First-principles data

| formula | functional | result |
|---|---|---|
| Fm-3m CeO2(111) on P-3m1 Pd3P2S8(0001) | r2SCAN+rVV10 | work of separation 0.116 J/m²; shortest distance across 3.02 Å; interface dipole -0.00918 eV |
| cubic AgCl (100)/cubic Ge (110), coincidence cell 2 | r2SCAN+rVV10 with HSE06 band edges | valence offset (film less substrate) -1.48 eV; conduction offset (film less substrate) 0.213 eV |